DFT results

We ran transition-state theory on rev-vdW-DF2//r²SCAN+rVV10 on the reaction C3H7Si* → C3H7* + Si* at a full inhibitor layer of trichloro(propyl)silane (bound by Si(nPr)Cl3 → SiC3H7* + 3 Cl*; 1.3 per nm²) on bare W(110) slab (1.48 nm² cell) (remark: r2SCAN+rVV10 missed its lab check on layers' densities and losses; the products may lie far above their lowest places) and found that its common logarithm of the rate coefficient for the reverse process (per second) at 250 °C is 11.3. When the reaction Ru(PhEt)(Et-chd) → Ru(PhEt)* + Et-chd* (Ru(PhEt)(Et-chd) = (1-ethyl-1,4-cyclohexadiene)(ethylbenzene)ruthenium) at a full inhibitor layer of bis(dimethylamino)dimethylsilane (bound by SiMe2(NMe2)2 → SiC6H17N2* + ½ H2; 1.9 per nm²), less one molecule per cell, on bare Ru(0001) slab (1.57 nm² cell, gas at 10 Pa) is calculated with transition-state theory on rev-vdW-DF2//r²SCAN+rVV10 (remark: not checked against measurements; its electronic state is in doubt; with estimated vibrations), the common logarithm of the rate coefficient for the reverse process (per second) at 250 °C is 5.5.